First-principles data

Q: What does HSE06 + Boltzmann transport with a constant relaxation time give for orthorhombic YNiGe in Pnma (DFT-r2SCAN optimised structure, b_0 < a_0 < c_0) (remark: the same calculation in r2SCAN missed its lab check on Hall coefficients for a constant mean free path)?
A: The weak-field ordinary Hall coefficient at 295 K with the magnetic field along the a axis is 6.12 ×10⁻¹⁰ m³/C, the ordinary Hall coefficient for B ∥ b and ω_cτ ≪ 1 at 295 K (R_H < 0 for electrons) is 0.301 ×10⁻¹⁰ m³/C, the 295 K low-field ordinary Hall coefficient (B along c, electrons negative, holes positive) is 3.63 ×10⁻¹⁰ m³/C and the orientationally averaged weak-field ordinary Hall coefficient at 295 K is 3.35 ×10⁻¹⁰ m³/C.

Task: estimate the PBEsol + Boltzmann transport with a constant mean free path result for theta-CuAl₂ in I4/mcm (cell and coordinates from the r²SCAN meta-GGA) (remark: the same calculation in r2SCAN missed its lab check; a component's sign depends on the scattering that is assumed).
Answer: weak-field ordinary Hall coefficient at 295 K with the magnetic field along the a axis 0.908 ×10⁻¹⁰ m³/C, 295 K low-field ordinary Hall coefficient (B along c, electrons negative, holes positive) 0.009 ×10⁻¹⁰ m³/C and orientationally averaged weak-field ordinary Hall coefficient at 295 K 0.608 ×10⁻¹⁰ m³/C

Task: estimate the r2SCAN + Boltzmann transport with a constant mean free path result for Heusler LuAu₂In (cell and coordinates from the r²SCAN meta-GGA) (remark: this method missed its lab check; the mean Hall coefficient's sign depends on the scattering that is assumed; the bands' parts of the mean Hall coefficient nearly cancel, so unequal scattering could change even its sign).
Answer: weak-field ordinary Hall coefficient at 295 K 0.958 ×10⁻¹⁰ m³/C

Task: estimate the PBEsol + Boltzmann transport with a constant relaxation time result for hexagonal Hf₅CuPb₃ in P6₃/mcm (cell and coordinates from the r²SCAN meta-GGA) (remark: the same calculation in r2SCAN missed its lab check on Hall coefficients for a constant mean free path; a component's sign depends on the scattering that is assumed; may not be converged; so anisotropic that a polycrystal's value can lie far from the mean).
Answer: weak-field ordinary Hall coefficient at 295 K with the magnetic field along the a axis -1.79 ×10⁻¹⁰ m³/C, 295 K low-field ordinary Hall coefficient (B along c, electrons negative, holes positive) -3.74 ×10⁻¹⁰ m³/C and orientationally averaged weak-field ordinary Hall coefficient at 295 K -2.44 ×10⁻¹⁰ m³/C

Q: What does LAK + Boltzmann transport with a constant mean free path give for hexagonal Hf₆PtAl₂ in P6̄2m (cell and coordinates from the r²SCAN meta-GGA) (remark: the same calculation in r2SCAN missed its lab check; so anisotropic that a polycrystal's value can lie far from the mean)?
A: The weak-field ordinary Hall coefficient at 295 K with the magnetic field along the a axis is -4.01 ×10⁻¹⁰ m³/C, the 295 K low-field ordinary Hall coefficient (B along c, electrons negative, holes positive) is 20.3 ×10⁻¹⁰ m³/C and the orientationally averaged weak-field ordinary Hall coefficient at 295 K is 4.08 ×10⁻¹⁰ m³/C.

Q: What does r2SCAN + Boltzmann transport with electron-phonon scattering give for rhombohedral HgIn in R3̄m (remark: this method missed its lab check on Hall coefficients for a constant mean free path)?
A: The weak-field ordinary Hall coefficient at 295 K with the magnetic field along the a axis is -0.879 ×10⁻¹⁰ m³/C, the 295 K low-field ordinary Hall coefficient (B along c, electrons negative, holes positive) is -0.436 ×10⁻¹⁰ m³/C, the orientationally averaged weak-field ordinary Hall coefficient at 295 K is -0.731 ×10⁻¹⁰ m³/C and the phonon-limited μ_H at 295 K (from directional averages) is 4.6 cm² V⁻¹ s⁻¹.

Q: What does PBEsol + Boltzmann transport with a constant mean free path give for cubic La₃InC in Pm3̄m (cell and coordinates from the r²SCAN meta-GGA) (remark: the same calculation in r2SCAN missed its lab check)?
A: The weak-field ordinary Hall coefficient at 295 K is 3.44 ×10⁻¹⁰ m³/C.

Q: What does HSE06 + Boltzmann transport with a constant relaxation time give for cubic perovskite CaNiH₃ (cell and coordinates from the r²SCAN meta-GGA) (remark: the same calculation in r2SCAN missed its lab check on Hall coefficients for a constant mean free path)?
A: The weak-field ordinary Hall coefficient at 295 K is 1.76 ×10⁻¹⁰ m³/C.

Task: estimate the r2SCAN + Boltzmann transport with a constant mean free path result for orthorhombic LuNiGa in Pnma (DFT-r2SCAN optimised structure, b_0 < a_0 < c_0) (remark: this method missed its lab check; so anisotropic that a polycrystal's value can lie far from the mean).
Answer: weak-field ordinary Hall coefficient at 295 K with the magnetic field along the a axis -1.94 ×10⁻¹⁰ m³/C, ordinary Hall coefficient for B ∥ b and ω_cτ ≪ 1 at 295 K (R_H < 0 for electrons) -3.00 ×10⁻¹⁰ m³/C, 295 K low-field ordinary Hall coefficient (B along c, electrons negative, holes positive) -0.932 ×10⁻¹⁰ m³/C and orientationally averaged weak-field ordinary Hall coefficient at 295 K -1.96 ×10⁻¹⁰ m³/C

Task: estimate the r2SCAN + Boltzmann transport with a constant mean free path result for cubic Ti₃AuH₃ in Pm3̄n (cell and coordinates from the r²SCAN meta-GGA) (remark: this method missed its lab check).
Answer: weak-field ordinary Hall coefficient at 295 K 3.63 ×10⁻¹⁰ m³/C

Q: What does HSE06 + Boltzmann transport with a constant relaxation time give for B1 ZrC (cell and coordinates from the r²SCAN meta-GGA) (remark: the same calculation in r2SCAN missed its lab check on Hall coefficients for a constant mean free path; the mean Hall coefficient's sign depends on the scattering that is assumed)?
A: The weak-field ordinary Hall coefficient at 295 K is -2.82 ×10⁻¹⁰ m³/C.

Q: What does r2SCAN with spin–orbit coupling + Boltzmann transport with a constant mean free path give for rhombohedral Rb₄Au₇Sn₂ in R3̄m (cell and coordinates from the r²SCAN meta-GGA) (remark: the same calculation in r2SCAN missed its lab check)?
A: The weak-field ordinary Hall coefficient at 295 K with the magnetic field along the a axis is -3.76 ×10⁻¹⁰ m³/C, the 295 K low-field ordinary Hall coefficient (B along c, electrons negative, holes positive) is -33.5 ×10⁻¹⁰ m³/C and the orientationally averaged weak-field ordinary Hall coefficient at 295 K is -13.7 ×10⁻¹⁰ m³/C.

Q: What does HSE06 + Boltzmann transport with a constant mean free path give for fluorite-type PtSn2 in Fm-3m (r2SCAN structure) (remark: the same calculation in r2SCAN missed its lab check; the mean Hall coefficient's sign depends on the scattering that is assumed)?
A: The weak-field ordinary Hall coefficient at 295 K is -1.03 ×10⁻¹⁰ m³/C.

Q: What does LAK + Boltzmann transport with a constant relaxation time give for Cs2Cu5Se4 in Cmcm (r2SCAN structure, axes a < c < b) (remark: the same calculation in r2SCAN missed its lab check on Hall coefficients for a constant mean free path; a component's sign depends on the scattering that is assumed; so anisotropic that a polycrystal's value can lie far from the mean; numerically unsure, as it hardly conducts in one direction)?
A: The weak-field ordinary Hall coefficient at 295 K with the magnetic field along the a axis is 83.3 ×10⁻¹⁰ m³/C, the ordinary Hall coefficient for B ∥ b and ω_cτ ≪ 1 at 295 K (R_H < 0 for electrons) is 10.3 ×10⁻¹⁰ m³/C, the 295 K low-field ordinary Hall coefficient (B along c, electrons negative, holes positive) is -5.11 ×10⁻¹⁰ m³/C and the orientationally averaged weak-field ordinary Hall coefficient at 295 K is 29.5 ×10⁻¹⁰ m³/C.

Task: estimate the PBEsol + Boltzmann transport with electron-phonon scattering result for orthorhombic CaAu in Cmcm (cell edges ordered a < c < b) (remark: the same calculation in r2SCAN missed its lab check on Hall coefficients for a constant mean free path).
Answer: weak-field ordinary Hall coefficient at 295 K with the magnetic field along the a axis -0.781 ×10⁻¹⁰ m³/C, ordinary Hall coefficient for B ∥ b and ω_cτ ≪ 1 at 295 K (R_H < 0 for electrons) 0.372 ×10⁻¹⁰ m³/C, 295 K low-field ordinary Hall coefficient (B along c, electrons negative, holes positive) 0.243 ×10⁻¹⁰ m³/C and orientationally averaged weak-field ordinary Hall coefficient at 295 K -0.055 ×10⁻¹⁰ m³/C

Task: estimate the PBEsol + Boltzmann transport with a constant mean free path result for hexagonal LaPd₅ in P6/mmm (cell and coordinates from the r²SCAN meta-GGA) (remark: the same calculation in r2SCAN missed its lab check).
Answer: weak-field ordinary Hall coefficient at 295 K with the magnetic field along the a axis 1.55 ×10⁻¹⁰ m³/C, 295 K low-field ordinary Hall coefficient (B along c, electrons negative, holes positive) 2.46 ×10⁻¹⁰ m³/C and orientationally averaged weak-field ordinary Hall coefficient at 295 K 1.85 ×10⁻¹⁰ m³/C